Computed values

According to r2SCAN, Ba2PtCu [P21/m] has a transverse speed of sound in a polycrystal of 1.437 km/s and an elastic Debye temperature of 152.0 K.

According to PBEsol, BaMoS3 [Pm-3m] (remark: doubtful) has a transverse speed of sound in a polycrystal of 2.715 km/s and an elastic Debye temperature of 326.6 K.

At the PBEsol level, Ti2VSi2C5 [P3m1] (cell parameters taken from NbTi2Si2C5) shows a transverse speed of sound in a polycrystal of 4.308 km/s and an elastic Debye temperature of 625.9 K.

According to HSE06, KHI2 [R-3m] (remark: doubtful) has a transverse speed of sound in a polycrystal of 0.697 km/s and an elastic Debye temperature of 65.15 K.

At the r2SCAN level, PtTiSi [P63mc] shows a transverse speed of sound in a polycrystal of 2.795 km/s and an elastic Debye temperature of 374.2 K.

According to PET-OMat-S (machine-learned potential), HfZrSbAs [P3m1] has a transverse speed of sound in a polycrystal of 2.562 km/s and an elastic Debye temperature of 301.9 K.

At the PET-MAD-S 1.6 (machine-learned potential) level, ZrCu2BeS4 [P1] shows a transverse speed of sound in a polycrystal of 2.925 km/s and an elastic Debye temperature of 374.5 K.

At the MACE-MPA-0 (machine-learned potential) level, ZrTiMn2Co2 [C2221] shows a transverse speed of sound in a polycrystal of 2.584 km/s and an elastic Debye temperature of 363.4 K.

According to MACE-MPA-0 (machine-learned potential), Na3BrI2 [Cc] (ordered P1 structure with 56% unlike-atom pairs) has a transverse speed of sound in a polycrystal of 0.730 km/s and an elastic Debye temperature of 70.93 K.

According to MACE-MPA-0 (machine-learned potential), Ag2BeGeSe4 [Aem2] has a transverse speed of sound in a polycrystal of 1.499 km/s and an elastic Debye temperature of 174.6 K.

According to PBEsol, SnMn7 [I4/mmm] (remark: not the ground state; doubtful) has a transverse speed of sound in a polycrystal of 3.248 km/s and an elastic Debye temperature of 470.8 K.

According to r2SCAN, Ir2CoCr13 [P4/mmm] (remark: doubtful) has a transverse speed of sound in a polycrystal of 3.506 km/s and an elastic Debye temperature of 490.0 K.

At the PBEsol level, Ir2Si [Fm-3m] shows a transverse speed of sound in a polycrystal of 2.164 km/s and an elastic Debye temperature of 297.2 K.

At the PBEsol level, Mn2FeIr2CoAl2 [P-4m2] shows a transverse speed of sound in a polycrystal of 2.976 km/s and an elastic Debye temperature of 428.7 K.

According to SevenNet-0 (machine-learned potential), AgGaSO [Pc] (P1 order with 50% unlike pairs) has a transverse speed of sound in a polycrystal of 1.855 km/s and an elastic Debye temperature of 238.4 K.

At the PET-OMat-S (machine-learned potential) level, PdFeSe4 [P-1] shows a transverse speed of sound in a polycrystal of 2.550 km/s and an elastic Debye temperature of 321.6 K.